a-InGaZnO<sub>4</sub> at a low density of 5.53 g/cm³, O atom (bonded to 2 In and 1 Ga; 3.77 Å from the defect) at an O vacancy (charge 0; the missing O was bonded to 2 In and 1 Ga; nearest metals Ga at 1.8 Å, In at 1.8 Å, In at 2.7 Å, Ga at 2.9 Å and Zn at 3.3 Å)
functional: r2SCAN
remark: such values missed their lab check; a learned potential made the glass
quadrupole coupling C_Q of ¹⁷O: 3.79 MHz
field-gradient asymmetry η: 0.11

non-crystalline In–Ga–Zn oxide with [In]:[Ga]:[Zn] = 5:1:3, O atom (bonded to 3 In and 1 Zn at 2.05 to 2.48 Å), pristine structure from quench run 4
functional: HSE06 on r2SCAN geometries
remark: such values missed their lab check; a learned potential made the glass
quadrupole coupling C_Q of ¹⁷O: 2.48 MHz

non-crystalline In–Ga–Zn oxide with [In]:[Ga]:[Zn] = 5:1:6, O atom (bonded to 2 In and 1 Zn; 3.80 Å from the defect) at an O vacancy (charge +2; the missing O was bonded to 2 In and 2 Zn; nearest metals Zn at 2.3 Å, In at 2.4 Å, Zn at 2.5 Å, In at 2.6 Å and Zn at 3.0 Å)
functional: r2SCAN
remark: such values missed their lab check; a learned potential made the glass
quadrupole coupling C_Q of ¹⁷O: -2.68 MHz
field-gradient asymmetry η: 0.80

indium gallium oxide (amorphous, 1 In per 1 Ga), O atom (bonded to 1 In and 2 Ga; 3.67 Å from the defect) at interstitial H (charge -1; as a hydroxyl; nearest metals Ga at 2.3 Å, In at 2.5 Å, In at 2.8 Å, In at 3.1 Å and In at 3.4 Å)
functional: HSE06 on r2SCAN geometries
remark: such values missed their lab check; a learned potential made the glass; metals trap two of the electrons, and in HSE06 such forms are almost never as stable as charge +1; includes a lasting rearrangement of the glass
quadrupole coupling C_Q of ¹⁷O: 6.49 MHz

non-crystalline In–Ga–Zn oxide with [In]:[Ga]:[Zn] = 2:1:1, O atom (bonded to 2 In and 1 Zn; 1.97 Å from the defect) at interstitial H (charge -1; as a hydroxyl; nearest metals Ga at 2.4 Å, In at 2.7 Å, In at 2.9 Å, Zn at 2.9 Å and In at 3.1 Å)
functional: LAK on r2SCAN geometries
remark: such values missed their lab check; a learned potential made the glass; the structure isn't a minimum in HSE06; it may ionize in a larger cell; metals trap two of the electrons, and in HSE06 such forms are almost never as stable as charge +1; includes a lasting rearrangement of the glass
quadrupole coupling C_Q of ¹⁷O: 4.31 MHz

amorphous In-Ga oxide (In:Ga = 1:5), O atom (bonded to 3 Ga; 2.71 Å from the defect) at interstitial H (charge -1; as a hydroxyl; nearest metals Ga at 2.4 Å, Ga at 2.4 Å, In at 2.5 Å, In at 2.6 Å and Ga at 3.0 Å)
functional: HSE06 on r2SCAN geometries
remark: such values missed their lab check; a learned potential made the glass; metals trap two of the electrons, and in HSE06 such forms are almost never as stable as charge +1
quadrupole coupling C_Q of ¹⁷O: 5.60 MHz

amorphous In-Ga-Zn oxide (In:Ga:Zn = 10:1:1), O atom (bonded to 3 In and 1 Zn at 2.00 to 2.41 Å), defect-free, quenched sample 3
functional: HSE06 on r2SCAN geometries
remark: such values missed their lab check; a learned potential made the glass; the sign means little, as η is near 1
quadrupole coupling C_Q of ¹⁷O: -1.42 MHz

non-crystalline In–Ga–Zn oxide with [In]:[Ga]:[Zn] = 3:1:2, O atom (bonded to 2 In, 1 Ga and 1 Zn; 3.84 Å from the defect) at an O vacancy (charge +2; the missing O was bonded to 3 In and 1 Ga; nearest metals Ga at 2.2 Å, In at 2.3 Å, In at 2.4 Å, In at 2.5 Å and Zn at 3.2 Å)
functional: r2SCAN
remark: such values missed their lab check; a learned potential made the glass
quadrupole coupling C_Q of ¹⁷O: -2.16 MHz
field-gradient asymmetry η: 0.44

non-crystalline In–Ga–Zn oxide with [In]:[Ga]:[Zn] = 2:3:1, O atom (bonded to 2 Ga and 1 Zn; 3.95 Å from the defect) at interstitial H (charge -1; as H on metal; nearest metals Ga at 1.6 Å, Zn at 1.7 Å, Ga at 2.5 Å, Ga at 3.0 Å and In at 3.0 Å)
functional: LAK on r2SCAN geometries
remark: such values missed their lab check; a learned potential made the glass; usually not the lowest form at this charge; includes a lasting rearrangement of the glass
quadrupole coupling C_Q of ¹⁷O: 5.36 MHz

non-crystalline In–Ga–Zn oxide with [In]:[Ga]:[Zn] = 1:2:1, O atom (bonded to 1 In, 1 Ga and 1 Zn at 1.79 to 2.15 Å), pristine structure from quench run 4
functional: HSE06 on r2SCAN geometries
remark: such values missed their lab check; a learned potential made the glass
quadrupole coupling C_Q of ¹⁷O: 5.83 MHz

non-crystalline In–Ga–Zn oxide with [In]:[Ga]:[Zn] = 4:1:1, O atom (neighbours In at 2.17 Å (which has 6 O), In at 2.20 Å (6 O), In at 2.35 Å (6 O), In at 2.36 Å (5 O); 3.47 Å from the defect) at an O vacancy holding one H (charge -1; as H on metal; the missing O was bonded to 4 In; nearest metals In at 1.8 Å, In at 2.0 Å, In at 2.6 Å, In at 2.8 Å and In at 3.4 Å)
functional: r2SCAN
remark: such values missed their lab check; a learned potential made the glass; it may ionize in a larger cell; metals trap two of the electrons, and in HSE06 such forms are almost never as stable as charge +1
quadrupole coupling C_Q of ¹⁷O: 2.14 MHz
field-gradient asymmetry η: 0.78

amorphous form of In<sub>2</sub>O<sub>3</sub>, O atom (bonded to 4 In at 2.09 to 2.34 Å), pristine structure from quench run 1
functional: r2SCAN with semicore states
remark: such values missed their lab check; a learned potential made the glass
quadrupole coupling C_Q of ¹⁷O: 1.64 MHz

amorphous Ga2O3, O atom (of a hydroxyl; neighbours Ga at 1.88 Å (which has 4 O), Ga at 2.08 Å (5 O); H at 0.977 Å; 0.98 Å from the defect) at interstitial H (charge +1; as a hydroxyl; nearest metals Ga at 2.4 Å, Ga at 2.5 Å, Ga at 2.5 Å, Ga at 2.7 Å and Ga at 2.8 Å)
functional: r2SCAN
remark: such values missed their lab check; a learned potential made the glass
quadrupole coupling C_Q of ¹⁷O: 6.30 MHz
field-gradient asymmetry η: 0.63